Computed values

wurtzite-structure Al0.75Sc0.25N with 33.3% of its cation sites occupied by Ga, zero external stress, random alloy modelled by one Al20Ga16Sc12N48 SQS
functional: r2SCAN+rVV10
Bader charge of Al (average): 2.49 e
Bader charge of Ga (average): 1.65 e
Bader charge of Sc (average): 1.89 e
Bader charge of N (average): -2.06 e

Sc-substituted AlN in the layered hexagonal phase, kept flat, with Sc at 20.8% cation-site occupancy, zero external stress, random alloy modelled by one Al38Sc10N48 SQS
functional: r2SCAN+rVV10
Bader charge of Al (average): 2.52 e
Bader charge of Sc (average): 1.88 e
Bader charge of N (average): -2.38 e

Hf-substituted wurtzite AlN (cation-site fraction 6.25%) with compensating cation vacancies (cation-site fraction 2.08%), (0001) film, 0% biaxial strain, one Al44Hf3N48 SQS
functional: r2SCAN+rVV10
Bader charge of Al (average): 2.50 e
Bader charge of Hf (average): 2.34 e
Bader charge of N (average): -2.44 e

wurtzite-structure AlN with 41.7% of its cation sites occupied by Er, zero external stress, random alloy modelled by one Al28Er20N48 SQS
functional: r2SCAN+rVV10
Bader charge of Al (average): 2.48 e
Bader charge of Er (average): 1.89 e
Bader charge of N (average): -2.23 e

layered hexagonal (held flat) AlN with B on 8.33% of the cation sites, clamped to the wurtzite phase's (0001) plane at -1% biaxial strain, one quasi-random Al44B4N48 cell
functional: r2SCAN+rVV10
Bader charge of Al (average): 2.52 e
Bader charge of B (average): 2.31 e
Bader charge of N (average): -2.50 e

rocksalt-structured AlN with substitutional Cr at a cation fraction of 16.7%, zero external stress, random alloy modelled by one Al40Cr8N48 SQS
functional: r2SCAN+rVV10
remark: an electronic state is unsure
Bader charge of Al (average): 2.54 e
Bader charge of Cr (average): 1.63 e
Bader charge of N (average): -2.39 e

rocksalt-structured AlN with substitutional Sc at a cation fraction of 16.7%, zero external stress, random alloy modelled by one Al40Sc8N48 SQS
functional: r2SCAN+rVV10
Bader charge of Al (average): 2.54 e
Bader charge of Sc (average): 1.89 e
Bader charge of N (average): -2.43 e

wurtzite-structure Al0.67Sc0.33N with 16.7% of its cation sites occupied by La, (0001) film, -1% biaxial strain, one Al24Sc16La8N48 SQS
functional: r2SCAN+rVV10
Bader charge of Al (average): 2.48 e
Bader charge of Sc (average): 1.87 e
Bader charge of La (average): 1.80 e
Bader charge of N (average): -2.16 e

wurtzite AlN with In on 16.7% of the cation sites, (0001) film at +3% biaxial strain, one quasi-random Al40In8N48 cell
functional: r2SCAN+rVV10
Bader charge of Al (average): 2.49 e
Bader charge of In (average): 1.56 e
Bader charge of N (average): -2.33 e

layered hexagonal (held flat) AlN with Gd on 8.33% of the cation sites, clamped to the wurtzite phase's (0001) plane at 0% biaxial strain, one quasi-random Al44Gd4N48 cell
functional: r2SCAN+rVV10
Bader charge of Al (average): 2.52 e
Bader charge of Gd (average): 1.83 e
Bader charge of N (average): -2.46 e

rocksalt-structured AlN with substitutional Cr at a cation fraction of 41.7%, zero external stress, random alloy modelled by one Al28Cr20N48 SQS
functional: r2SCAN+rVV10
remark: an electronic state is unsure
Bader charge of Al (average): 2.54 e
Bader charge of Cr (average): 1.63 e
Bader charge of N (average): -2.16 e

wurtzite-type AlN with zinc substituted on 33.3% and tantalum on 16.7% of the cation sites, zero external stress, random alloy modelled by one Al24Zn16Ta8N48 SQS
functional: r2SCAN+rVV10
Bader charge of Al (average): 2.50 e
Bader charge of Ta (average): 2.51 e
Bader charge of Zn (average): 1.11 e
Bader charge of N (average): -2.04 e